Simulation summary

rutile germanium(IV) oxide (space group P42/mnm), As substitutional on Ge (As_Ge), charge +1, no free-carrier scattering, 1e20 defects/cm³, averaged over directions by PBEsol (partly with r2SCAN force constants) + T-matrix and Boltzmann transport (remark: the same calculation in r2SCAN missed its lab check on dopants that give free carriers; the defect's scattering is probably a little low; the change in the bonds probably reaches beyond the atoms calculated) → lattice thermal conductivity at 300 K (free paths limited by boundaries to 20 nm) 13.5 W/(m K), lattice thermal conductivity at 300 K (free paths limited by boundaries to 100 nm) 24.2 W/(m K), lattice thermal conductivity at 300 K (free paths limited by boundaries to 1000 nm) 36.2 W/(m K)
bare C54-TiSi2(001), reaction BuPO3H2 → O2P(OH)Bu* + H* (by O-H scission; BuPO3H2 = butylphosphonic acid), 1.57 nm² cell by RPBE//r2SCAN+rVV10 (remark: r2SCAN+rVV10 missed its lab check on barriers; the slab has a lower form) → activation barrier (from the adsorbed state) 0.58 eV, transition-state energy (relative to the separated reactants) -0.43 eV
adsorbed layer of F atoms on Al-terminated Al3Ti(110), 1.4 nm² cell by RPBE//rev-vdW-DF2 (remark: not checked against measurements; lies above a mixture of thinner and denser layers in rev-vdW-DF2) → mean formation energy per adsorbate (2.1 per nm², against F2(g)) -3.99 eV, mean formation energy per adsorbate (4.3 per nm², against F2(g)) -4.00 eV
the aqueous cleavage of the Si-H bond of Si(GeH3)2(SiH3)-H (a cluster model of SiGe) by OH⁻, 3 further explicit waters, etchant at 1 mol/L, associative path by LC-ωPBE-D3(BJ)/SMD//B3LYP-D4 (remark: this method missed its lab check) → Gibbs energy of the reactant complex relative to the separated reactants (25 °C) 34.0 kJ/mol, Gibbs energy of the first transition state relative to the separated reactants (Si-O forms, 25 °C) 60.7 kJ/mol, Gibbs energy of the first intermediate relative to the separated reactants (adduct, 25 °C) 44.0 kJ/mol, Gibbs energy of the second transition state relative to the separated reactants (Si-H breaks, 25 °C) 88.4 kJ/mol, Gibbs energy of the second intermediate relative to the separated reactants (with the bond broken and a new group on the center, 25 °C) 65.1 kJ/mol, Gibbs energy of the product complex relative to the separated reactants (25 °C) -50.0 kJ/mol
a-Al2O3 slab with 7.2 surface OH per nm², reaction SiMe3Cl → SiMe3* + Cl* (SiMe3Cl = chlorotrimethylsilane), 1.11 nm² cell by optB88-vdW//r2SCAN+rVV10 (remark: r2SCAN+rVV10 missed its lab check on barriers; one patch of a glass that a learned potential made; the slab has a lower form) → activation barrier (from the adsorbed state) 1.16 eV, transition-state energy (relative to the separated reactants) 0.30 eV
neutral H atom interacting with a neutral Xe atom in vacuum, lowest electronic state found, relative to the separate atoms by scalar-relativistic ωB97M-V (remark: not checked against measurements) → interaction energy (1.2 Å apart) 7.403 eV, interaction energy (1.3 Å apart) 5.228 eV, interaction energy (1.4 Å apart) 3.763 eV, interaction energy (1.5 Å apart) 2.754 eV, interaction energy (1.6 Å apart) 2.045 eV, interaction energy (1.8 Å apart) 1.170 eV
orthorhombic HfO2 (hafnium(IV) oxide) (space group Pca21), interstitial Mn diffusion, path: the lowest for long-range travel along one line, charge 0 by PBEsol (remark: a change of spin could lower the barrier; not checked against measurements) → migration barrier 2.54 eV
amorphous In-Ga-Zn-O (In:Ga:Zn = 4:1:1), In atom (bonded to 5 O; to 6 O without the defect; 2.67 Å from the defect) at an O vacancy (charge +2; the missing O was bonded to 3 In and 1 Ga; nearest metals In at 2.2 Å, Ga at 2.2 Å, In at 2.4 Å, In at 2.7 Å and Zn at 3.0 Å) by LAK on r2SCAN geometries (remark: such values missed their lab check, which had only other elements; a learned potential made the glass; includes a lasting rearrangement of the glass) → quadrupole coupling C_Q of ¹¹⁵In -214 MHz
gaseous MnH(CO)3⁻, anion of: tricarbonylhydridomanganese by ωB97M-V//ωB97X-D3(BJ) (remark: spin-contaminated) → ground-state spin multiplicity 2
gaseous BiBr2⁺, singlet, cation of: bismuth dibromide by ωB97X-D3(BJ) → Bi-Br distance (center to ligand) 2.463 Å, Br-Bi-Br angle 99 degrees
Si(100)(2×1)-Cl, one Cl atop each dimer atom, etch step (*Ge)2(*SiCl)SiCl + Cl(g) → (*Ge)2SiCl2 + *SiCl• (Cl• breaking the Si-Si dimer bond; Ge in place of two of the site's Si neighbours), 1.18 nm² cell by RPBE//r2SCAN+rVV10 (remark: not checked against measurements; without the halogen atom's spin-orbit coupling) → adsorption energy before reaction (negative if bound) -0.12 eV
the transition state of the gas-phase reaction WF6 + Si(OH)(OSiH3)3 → W(OSi(OSiH3)3)F5 + HF, singlet path; second reactant: a molecular model of a lone silanol; surface modeled: silica by ωB97X-D3(BJ) → H-F distance (forming bond) 1.08 Å, H-F Mayer bond order (forming bond) 0.60